DFT results

orthorhombic lithium indium selenide, interstitial Se (Se_{i})
functional: r²SCAN+rVV10 with HSE06 band edges
number of singly occupied orbitals in the +2 charge state: 0.00
number of singly occupied orbitals in the +1 charge state: 1
number of singly occupied orbitals in the 0 charge state: 0.00
number of singly occupied orbitals in the -2 charge state: 0.00

(100)-oriented Co3Ga surface [Pmmn], Co3Ga termination above Co3Ga
functional: DFT-r2SCAN
isotropic surface stress f (tensile positive): 3.0 N/m

Y0.375Ca0.625TiO3 [Pnma], randomly mixed alloy
functional: r²SCAN+U
average Y–O nearest-neighbor distance: 2.43 Å
average Ca–O nearest-neighbor distance: 2.50 Å

L12 Pt3In [Pm-3m], (111) surface, ending in Pt3In over Pt3In
functional: DFT-r2SCAN
work function Φ: 4.90 eV

La21Mn8C12Bi7 [Fm-3m], La and Mn on each other's sites, charge: 0
functional: DFT-r2SCAN
remark: ends as another defect, in which an exchanged atom lies far from the site that it was given
formation energy of a pair of neighbouring anti-site defects: 3.41 eV

InSiTe3 [P-31m]
functional: r²SCAN+rVV10
calculated smallest direct gap: 0.94 eV
calculated SOC-corrected band gap: 0.55 eV

C7V8 [P4332], Si as a dilute alloying solute
functional: DFT-r2SCAN
remark: it replaces V
ΔH_soln (at solute saturation): 3.01 eV
ΔV: -0.6 Å³ per solute atom

(10-11)-oriented Co5Ni surface [P-62m], Co termination above Co, Co and Ni
functional: DFT-r2SCAN
work function Φ: 4.33 eV

Ag2CuPS4 [I-4], Ag monovacancy (VAg), 2c site (0, 0.5, 0.25)
functional: DFT-HSE06
trap level E_t − E_v (0/-1): 0.13 eV
trap depth E_c − E_t (0/-1): 2.21 eV

(010)-oriented HfMn2O8W surface [Cmmm], 2 O termination above Mn2HfWO4, from the bulk band edges
functional: DFT-HSE06
CBM depth below vacuum: 5.10 eV

beta-Ga2O3 [C2/m], Zn on Ga's site next to Zn on Ga's site
functional: DFT-HSE06
E_bind (Fermi level in the middle of the gap, energy released on pairing): -0.38 eV
E_bind (Fermi level at the conduction band minimum, energy released on pairing): -0.38 eV
E_bind (neutral pair from neutral constituents, energy released on pairing): 0.70 eV

(100)-oriented O5Sb2Sr2 surface [Pnma], O termination above 2 Sb, from the bulk band edges
functional: DFT-r2SCAN
ionization potential: 5.25 eV

(001)-oriented Ni4P4Ta5 surface [I4/m], Ni4P4Ta5 termination above Ni4P4Ta5
functional: DFT-r2SCAN
work function Φ: 4.38 eV

CTi2Zn [P63/mmc]
functional: DFT-r2SCAN
first-neighbor distance r(Ti–C): 2.10 Å
first-neighbor distance r(Ti–Zn): 2.86 Å

(0001)-oriented OSn2Ti6 surface [P-3m1], a half layer of O termination above Sn
functional: DFT-r2SCAN
outward displacement of the outermost O atoms relative to the slab centre: -0.33 Å

BaF2O7Si2Y2 [P-1], substitutional vanadium impurity at the Y site, Wyckoff 2i, at 0.17 0.2 0.62 in direct coordinates
functional: r²SCAN with HSE06 band edges
number of singly occupied orbitals in the +2 charge state: 0.00
number of singly occupied orbitals in the +1 charge state: 1
number of singly occupied orbitals in the 0 charge state: 2
number of singly occupied orbitals in the -1 charge state: 3